First-principles data

At the DFT-r2SCAN level, FNiO4Sr3 (space group #140) shows a net magnetic moment of 0.00 μB/atom.
According to DFT-PBE, Ba2ZrRuO6 (space group Cmmm) (on the lattice of Ba2TiRuO6) (remark: doubtful) has a net magnetic moment of 0.10 μB/atom.
According to DFT-PBEsol, ClCo2N (space group #156) has a net magnetic moment of 0.32 μB/atom.
At the DFT-PBEsol level, FeMnNiPt (space group #47) (+6.75% [100]/[010] shear strain) shows a net magnetic moment of 0.00 μB/atom.
At the PBE+U level, KMo2NiO8 (space group #164) shows a net magnetic moment of 0.08 μB/atom.
At the DFT-r2SCAN level, Ca2HfO6Ru (space group #123) (cell parameters taken from Sr2HfRuO6) (remark: doubtful) shows a net magnetic moment of 0.21 μB/atom.
According to DFT-PBEsol, O8TiV3 (space group #47) has a net magnetic moment of 0.25 μB/atom.
According to AM05, CsCl-type CuTi has a net magnetic moment of 0.12 μB/atom.